| Crystal | Case | Method | Si-H distance in the transition state (breaking bond) [Å] | Magnitude of the transition state's imaginary frequency (rigid slab) [cm-1] | Net Bader charge on the adsorbate in the transition state [e] | Zero-point correction to the forward barrier [eV] |
|---|---|---|---|---|---|---|
| SiH₃N(CH₃)₂(ad) → SiH₂N(CH₃)₂(ad) + H(ad) on Ni/Si-terminated NiSi(111) precovered with CH₂CHCH₂ at 1.7 × 10¹⁴ cm⁻² | surface cell area 1.16 nm² | rev-vdW-DF2 | 2.36 | 271 | -0.28 | -0.05 |